Within DD-r²SCAN, the point defect Co<sub>La</sub> in A-type La<sub>2</sub>O<sub>3</sub> (N↑ − N↓ equivalent to 2 μB at q = -2 and 1 μB at q = -3) (remark: it has rearranged away from the named sites; a lower electronic state was found; such values missed their lab check) is found to have a vertical excitation energy from the defect level to the CBM, initial charge state -3 of 1.61 eV.

A Ga<sub>Al</sub>-Li<sub>Al</sub> pair in 2H-AlN (charge 0, spin 1, about Cs symmetry, nucleus: N with 3 Al at 1.89 to 1.92 Å and 1 Li at 2.21 Å, with the most spin) was studied in r²SCAN on HSE06 geometries, where its ¹⁴N NQCC equals 5.08 MHz and its integrated spin magnetization in the atom's Voronoi volume equals 0.693 electrons.

Within ωB97X-D3(BJ), the metathesis reaction GeH<sub>4</sub> + SiH<sub>2</sub>I<sub>2</sub> → GeH<sub>3</sub>I + SiH<sub>3</sub>I in the gas phase is found to have a newly formed Ge–I bond distance in product 1 of 2.49 Å, a BO_Mayer(Ge–I) of the new bond in product 1 of 1.04, a Hirshfeld atomic charge of germanium in product 1 of 0.27 e, a length of the newly formed Si–H bond in the second product of 1.48 Å, a Mayer bond order of the new Si-H bond in the second product of 0.95 and a Si Hirshfeld charge (product 2) of 0.28 e.

Within r²SCAN+rVV10 on r²SCAN geometries, amorphous La<sub>2</sub>Hf<sub>2</sub>O<sub>7</sub> with one added Al atom (charge state +1, E<sub>F</sub> at midgap, averaged over the lowest-energy site of each cell) (remark: not checked against measurements; a learned potential made the glass; charge or spin leaves the guest in some cells) is found to have a solution energy with bulk aluminum as the reference state of -0.69 eV and an insertion energy relative to an isolated Al atom of -4.43 eV.

Within LC-ωPBE-D3(BJ)/SMD//B3LYP-D4, the aqueous cleavage of the Si-O bond of Si(OH)F2-OSi(OH)3 (a cluster model of SiO2) by HO2⁻ (keeping its O-O bond) (3 further explicit waters, etchant at 1 mol/L, associative path) (remark: this method missed its lab check) is found to have a Gibbs free energy of activation ΔG‡ at 25 °C for the greatest climb from the reactants or any previously reached minimum (whether or not on the path) of 75.2 kJ mol⁻¹ and a log10 k (Eyring, per bond, k in s⁻¹, 25 °C, 1 M etchant) of -0.4.

Within DD-RSH-CAM, the point defect Pt<sub>Hf</sub> in ordered Hf<sub>0.5</sub>Zr<sub>0.5</sub>O<sub>2</sub> (space group Cmmm) is found to have a maximum stable charge state, q<sub>max</sub> of 2 e and a lowest stable charge state q of -4 e.

A P atom (bonded to 3 H, and to W of the surface) of intact adsorbed PH3 on adsorbate-free W (110) facet (surface coverage 0.88 nm⁻²) was studied in r²SCAN+rVV10 (remark: at best metastable, as a reacted form is lower), where its smallest bond length d(P–H) equals 1.41 Å, its longest P–H bond equals 1.42 Å, its distance from adsorbate P to the bonded surface W atom equals 2.47 Å and its height z (z = 0 at the top heavy atom of the adsorbate-free surface) equals 2.5 Å.

Within r²SCAN with semicore states, an O atom (bonded to 3 Ga at 1.85 to 2.02 Å) in Ga<sub>2</sub>O<sub>3</sub> with an amorphous structure (no defects, quench #8) (remark: such values missed their lab check; a learned potential made the glass) is found to have a ¹⁷O quadrupole coupling C_Q (eQV_zz/h) of 6.50 MHz.